Mn3FeRu2As3 in Amm2 | SevenNet-l3i5 (machine-learned potential) (remark: doubtful: the cell and its end members may not have kept one structure) | energy of mixing from MnFeAs and MnRuAs in the P-62m structure -9.609 meV/atom
Mn3Fe2RuAs3 in Amm2 | SevenNet-l3i5 (machine-learned potential) (remark: doubtful: the cell and its end members may not have kept one structure) | energy of mixing from MnFeAs and MnRuAs in the P-62m structure -5.120 meV/atom